At the r²SCAN, for the best-conducting or the mean polarisation level, Sn2Pd2Nd (P4/nmm) (remark: above a zero of ε1 at 2.74 eV that is too damped to count) shows a lowest plasmon energy (best-conducting or mean polarization) of 12.43 eV.
According to r²SCAN+rVV10, for the best-conducting or the mean polarisation, In3AgMg6 (P21/m) has a lowest plasmon energy (best-conducting or mean polarization) of 11.17 eV.
According to r²SCAN, for the best-conducting or the mean polarisation, Cd3Au2 (P-3m1) (wavelength: 248, thickness: 10) has a lowest plasmon energy (best-conducting or mean polarization) of 7.05 eV.
According to r²SCAN, for the best-conducting or the mean polarisation, rock-salt scandium monosulphide has a lowest plasmon energy (best-conducting or mean polarization) of 2.85 eV.